{"formula": "Zn₂PtTa", "sg": "P4mm, no. 99", "case": "Mn substitutional on Ta, 1 in 8", "xc": "r²SCAN+rVV10", "density of states within about 0.4 eV of the Fermi level [states/eV per atom]": 0.340, "spin polarisation near the Fermi level [%]": -0.91, "net spin moment of the cell [μB]": 2.751, "largest spin moment on one atom [μB]": 3.559}
{"formula": "Nb₂Li₆O₇", "sg": "P-1, no. 2", "xc": "DFT-PBEsol", "bulk modulus [GPa]": 101}
{"formula": "InAl₃Se₁₀", "sg": "P1, no. 1", "xc": "HSE06+D3", "mean distance from Al to its 4 nearest neighbours [Å]": 2.426}
{"formula": "Pt₇Co", "sg": "Fm-3m, no. 225", "case": "Mn substitutional on Co, 1 in 4", "xc": "PBEsol+DMFT", "largest lasting moment of a d shell in the paramagnet [μB]": 4.144, "largest instantaneous moment of a d shell [μB]": 4.221}
{"formula": "AlCoGe", "sg": "P4/nmm, no. 129", "case": "(100)-oriented surface, 11.7 Å film", "xc": "optB86b-vdW", "remark": "doubtful: it includes the strain energy of another functional's geometry", "surface energy [J/m²]": 1.57}
{"formula": "Ba₂SrNSb", "sg": "P4/mmm, no. 123", "xc": "CAM-B3LYP", "theoretical band gap [eV]": 2.87}
{"formula": "Cd₄MgO₅", "case": "film with its surfaces parallel to the (001) planes, about 9 Å thick, with Hg for the outermost Cd", "xc": "DFT-PBEsol", "mean distance to the nearest neighbour [Å]": 2.146, "height between the outermost atoms [Å]": 7.218, "distance from a replaced site to the nearest atom of the rest of the film [Å]": 2.087}
{"formula": "RbVN2", "sg": "Fd-3m", "case": "Nb substituting for V, 12.5% Nb", "xc": "DSH", "theoretical widest gap near the Fermi level [eV]": 1.610, "theoretical gap between filled and empty levels [eV]": 1.610}
{"formula": "Ca₂RaAs₂", "sg": "P-3m1, no. 164", "case": "(11-20)-oriented surface, 9.7 Å film", "xc": "HISS", "ionization energy [eV]": 4.04}
{"formula": "GaPdO₂", "sg": "R-3m, no. 166", "case": "(11-20)-oriented surface, 7.3 Å film", "xc": "DFT-PBEsol", "density of states within about 0.2 eV of the Fermi level [states/eV per atom]": 0.167}
{"formula": "Si", "sg": "C2/m", "case": "(100) surface, 12.0 Å film, hydrogen-capped", "xc": "DFT-PBEsol", "ionization energy [eV]": 4.67}
{"formula": "NbCu₂NdBa₂O₈", "sg": "P4/mmm, no. 123", "case": "Sr substitutional on Ba, 1 in 4", "xc": "SOGGA", "remark": "doubtful: it includes the strain energy of another functional's geometry", "substitution energy [eV]": 0.25}
{"formula": "MgAgInSe3", "sg": "Cm", "xc": "optB88-vdW", "remark": "doubtful: it includes the strain energy of another functional's geometry", "formation energy [eV per atom]": -0.71}
{"formula": "AuSnSbTe3", "sg": "P21/m", "case": "(010) surface, 8.6 Å film", "xc": "mTASK", "electron affinity [eV]": 3.55}
{"formula": "SnZn₈Au₆", "sg": "R-3, no. 148", "case": "neutral N at an interstitial site, 30-atom cell", "xc": "GAM", "density of states within about 0.4 eV of the Fermi level [states/eV per atom]": 0.268}
{"formula": "ferroelectric TaLiO₃", "sg": "R3c, no. 161", "xc": "RS-DDH", "theoretical widest gap near the Fermi level [eV]": 5.836, "theoretical gap between filled and empty levels [eV]": 5.836, "observed": "band gap = 4.7 eV"}
{"formula": "BiAu₄Sr₄Sb", "sg": "P4/m, no. 83", "xc": "PET-MAD-S 1.6 (machine-learned potential)", "shear modulus (Hill average) [GPa]": 15.81, "Young's modulus (Hill average) [GPa]": 42.36, "highest zone-centre vibration of the computed cell [cm⁻¹]": 143.5, "energy of mixing from Sr2Au2Bi and Sr2Au2Sb in the P4/mbm structure [meV/atom]": 0.436, "Poisson's ratio (Hill average)": 0.340, "longitudinal speed of sound in a polycrystal [km/s]": 2.745}
{"formula": "HfNb2CN2", "sg": "I4mm", "case": "(110) surface, 11.1 Å film", "xc": "HISS", "remark": "doubtful: it includes the strain energy of another functional's geometry", "surface energy [J/m²]": 1.56}
{"formula": "Ag₂Pt₃", "sg": "I4/mmm, no. 139", "case": "(110)-oriented surface, 7.8 Å film", "xc": "MACE-MPA-0 (machine-learned potential)", "surface energy [J/m²]": 1.45}
{"formula": "zinc-blende BAs", "case": "Pt substitutional on B, 1 in 27", "xc": "DFT-r2SCAN", "lattice constant a [Å]": 4.819, "mean distance from the doped site to its 4 nearest neighbours [Å]": 2.319, "change in volume per atom [%]": 2.239}
{"formula": "AlIn₂Sc₅", "sg": "I4/mmm, no. 139", "xc": "DFT-PBEsol", "density of states within about 0.4 eV of the Fermi level [states/eV per atom]": 1.186}
{"formula": "ZrInAl2", "sg": "I-4m2", "xc": "DFT-PBEsol", "remark": "without LO-TO splitting", "highest zone-center phonon [cm⁻¹]": 310}
{"formula": "Ga₃InP₃As", "sg": "Pm, no. 6", "xc": "DFT-HSE06", "volume [Å³ per atom]": 22.2}
{"formula": "LaZrTe3", "sg": "C2/m", "case": "(001) surface, 9.4 Å film", "xc": "DFT-r2SCAN", "work function [eV]": 4.53}
{"formula": "NiPd₃Sb₈", "sg": "R-3, no. 148", "case": "(0001)-oriented surface, 11.1 Å film", "xc": "DFT-HSE06", "remark": "doubtful: it includes the strain energy of another functional's geometry", "surface energy [J/m²]": 0.90}
{"formula": "In₃NiPt₂La₃", "sg": "P-62m, no. 189", "case": "(10-10)-oriented surface, 13.1 Å film", "xc": "DFT-HSE06", "theoretical band gap [eV]": 0.00}
{"formula": "Zr4InGeN2", "sg": "P-6m2", "xc": "DFT-PBEsol", "bulk modulus [GPa]": 155}
{"formula": "Sn₂GeSi₁₁", "sg": "P1, no. 1", "case": "In substitutional on Sn (next to 2 Si and 2 Sn), 1 in 4", "xc": "DFT-PBEsol", "substitution energy [eV]": -0.06}
{"formula": "InZr₂S₄", "sg": "P2/m, no. 10", "xc": "vdW-DF-cx", "density of states within about 0.4 eV of the Fermi level [states/eV per atom]": 0.353}
{"formula": "MnSi₂", "sg": "I4/mmm, no. 139", "xc": "DFT (LDA)", "magnetic moment [μB per atom]": 0.28}
{"formula": "BiIn₃Te₄", "sg": "I4/mmm, no. 139", "case": "neutral Bi antisite on the In site (site 2 of 2), 32-atom cell, from the pure elements", "xc": "PET-OMat-S (machine-learned potential)", "formation energy [eV]": 0.18}
{"formula": "TaAs", "sg": "I4₁md, no. 109", "case": "W substitutional on As, 5.56% W", "xc": "DFT-r2SCAN", "lattice constant a [Å]": 3.480, "lattice constant c [Å]": 11.52, "mean distance from the doped site to its 6 nearest neighbours [Å]": 2.648, "change in volume per atom [%]": 0.471}